- MgBeSe2 (Pna21), (120) surface: DFT-r2SCAN E_surf 0.5 J/m²
- Pt7Rh (Fm-3m): DFT-r2SCAN magnetic moment 0.4 μ_B/atom
- ZrOsP (P-62m): r2SCAN+rVV10 formation enthalpy -1.0 eV per atom
- Zr8Cr8Ag7NaS32 (Fmm2): DFT-r2SCAN incompressibility 77 GPa
- Rh8YLuB8 (P-4m2), (001)-oriented surface: RPBE carbon adsorption energy calculated with the RPBE functional 2.09 eV
- RuBi3O7 (C222_1), (001)-oriented surface: HSE06, as a correction to r2SCAN+rVV10 (remark: from the mean of two faces 1.0 eV apart; about 0.7 eV more on a face of like energy) HSE06 ionization potential 5.26 eV, EA (HSE06, most stable surface) 4.26 eV
- Ga5CoTb (P4/mmm), non-spin-polarized: DFT-r2SCAN crystallographic density Dx 7.94 g cm⁻³, DOS at the Fermi level 0.257 per eV per atom
- GeS2 (P6_3mc), (0001)-oriented surface: r2SCAN+rVV10 electron affinity (semilocal DFT) 5.93 eV, semilocal IP 6.61 eV
- TbBr (R-3m): r2SCAN+rVV10 crystallographic density Dx 6.55 g cm⁻³, E_compound − E_competing phases 13 meV atom⁻¹
- CuAuInAlSe4 (I-4), (110) surface: r2SCAN+rVV10 E_surf 0.7 J/m²
- Al5As3Se3 (Cm): r2SCAN+rVV10 formation enthalpy -0.8 eV per atom
- BeRh (Pm-3m): DFT-r2SCAN magnetic moment 0.0 μ_B/atom
- WRh7 (Fm-3m): DFT-r2SCAN crystallographic density Dx 13.49 g cm⁻³, E_compound − E_competing phases 54 meV atom⁻¹, cohesion energy 5.87 eV per atom, DOS at the Fermi level 0.87 per eV per atom
- Si2Te (Cmcm), (010)-oriented surface: r2SCAN+rVV10 E_surf 0.2 J/m²
- Be2Ge2As3P (C2), (11-1) surface: HSE06, as a correction to r2SCAN+rVV10 HSE06 ionization potential 5.41 eV, electron affinity χ calculated with HSE06 4.09 eV
- V2ZrCaO8 (I-4): r2SCAN, from the elastic constants longitudinal sound velocity vl (polycrystalline average) 7.34 km s⁻¹, vt (polycrystal) 3.73 km s⁻¹, ΘD (elastic) 551 K
- Ti4HfN4 (I4/m), (001)-oriented surface: the study of adsorption in HSE06+D4 (starting from r2SCAN's structures) energy change on hydrogen adsorption using the HSE06 hybrid functional with Grimme's D4 dispersion -0.64 eV
- Bi2GeTe4 (R3m): r2SCAN+rVV10 formation enthalpy -0.2 eV per atom; vs measured: Bi2GeTe4 (R-3m): formation enthalpy = -149.8 kJ/mol (298 K, EMF)
- PbAuSm (P6_3mc): DFT-r2SCAN cell volume per atom 26 Å3/atom
- Ba2H2S (P-3m1): r2SCAN+rVV10 magnetic moment 0.0 μ_B/atom
- Zr2Sc6N (C2/c), (10-1)-oriented surface: DFT-r2SCAN vacuum work function 3.5 eV
- Hg4Mg4Si8P15N (P1): r2SCANh calculated band gap 2.0 eV
- BeCd3Se4 (P-43m), interstitial As atom (As_i): r2SCAN+rVV10 binding energy Eb of one inserted As atom -2.65 eV, ΔV_rel(As_i) 26.0 Å3, M_tot(host cell + one As atom) − M_tot(host cell) 1 μB
- CuGe12Si16P3 (P1), (100)-oriented surface: DFT-r2SCAN (remark: may be polar) E_surf 1.2 J/m²
- Al5Ni3Zr2 (Cmc2_1), (010)-oriented surface: RPBE hydrogen adsorption energy calculated with the RPBE functional -0.68 eV, adsorption energy of CO calculated with the RPBE functional -2.175 eV, RPBE adsorption energy of H relative to that of CO 1.49 eV
- Al2ZnW (I4/mmm): DFT-r2SCAN magnetic moment 0.0 μ_B/atom
- Au2Gd (I4/mmm): the free ion's multiplets effective paramagnetic moment μ_eff of the isolated f-electron ion at room temperature 7.9 μB
- SnLiSbSe3 (P3m1), (10-12)-oriented surface: r2SCAN+rVV10 E_surf 0.3 J/m²
- ordered K0.5Na1.5Al2Te3 (C2/m): DFT-HSE06 calculated direct band gap 2.43 eV, calculated SOC-corrected band gap 2.29 eV
- rock-salt CaO (Fm-3m): DFT-r2SCAN largest principal effective mass of holes 1.41 mₑ, energy separation between the highest and second-highest valence bands at the VBM k-point 0.00 eV, closest approach in energy of the top valence band to the next lower band around the VBM 0.00 eV, magnitude of the exchange splitting of the valence band edge 0.00 eV
- Ca2Cu3Zn2 (Cmcm): r2SCAN+rVV10 shear modulus G 25 GPa, elastic modulus (E) 66 GPa
- Zr3CuBa2F20 (P1): DFT-HSE06 calculated band gap 3.9 eV